DFT results

We ran BEEF-vdW on a film with its surfaces parallel to the (101) planes of AgTiZr (t ≈ 10 Å, outermost Ag atoms replaced with Li) and found that its density of states within about 0.2 eV of the Fermi energy is 1.151 states/eV per atom, its spin polarisation in the vicinity of the Fermi level is 2.04 % and its largest atomic spin magnetic moment is 0.549 μB.